Crystal & Symmetry & System & Functional & Remark & Surface energy γ [J/m2] \\
\hline
Ga$_2$PBi & I$\bar{4}$2d, tetragonal & (110) surface, 8.3 Å thick film & SCAN & doubtful: it includes the strain energy of another functional's geometry & 0.60 \\